AlN, Mo_{Al}, charge 0, spin 1/2, about Cs symmetry, nucleus: Al with 4 N at 1.87 to 1.91 Å, 2.84 Å from the atom with the most spin, mean of 2 alike; DD-PBE0 on HSE06 geometries (remark: the ground state is unsure; the isotropic part lacks core polarization); a_iso(²⁷Al) 18.4 MHz; axial part b of the aluminum-27 hyperfine interaction (A∥ = A_iso + 2b) 0.82 MHz
theta-Al2O3 (C2/m, monoclinic), Mg_{Al}-Si_{Al} pair, charge +1, spin 1/2, on the Al site with 4 O at a mean 1.77 Å and the Al site with 6 O at a mean 1.93 Å, about C1 symmetry, nucleus: Al with 6 O at 1.87 to 1.96 Å, 1.96 Å from the atom with the most spin; r2SCAN on HSE06 geometries (remark: HSE06, which gave the structure, may spread the hole too far; the isotropic part lacks core polarization); a_iso(²⁷Al) -13.3 MHz; axial part b of the aluminum-27 hyperfine interaction (A∥ = A_iso + 2b) 0.64 MHz